Calculated properties

We ran transition-state theory on optB88-vdW//r2SCAN+rVV10 (no better than guessing on published processes) on the initial uptake of tricarbonyl(trimethylenemethane)ruthenium after the inhibitor 1,2,4-triazole (100 Pa; a layer with a one-molecule gap in each cell wherever it stays) on bare Ru(0001) versus amorphous SiO2 with 4.1 OH per nm² (precursor at 10 Pa) (remark: r2SCAN+rVV10 missed its lab check on sticking probabilities; first steps on ideal surfaces, not a film's selectivity; one patch of a glass that a learned potential made; the limits are for a further step that takes 1 s or no time; the reference surface relaxed to a lower form; the slab has a lower form; this approach missed its lab check on selectivity; uptake on Ru(0001) is rough) and found that its lower limit of log10 of the uptake rate on Ru(0001) over that on SiO2 (250 °C) is 4.7 and its upper limit of log10 of the uptake rate on Ru(0001) over that on SiO2 (250 °C) is 6.9.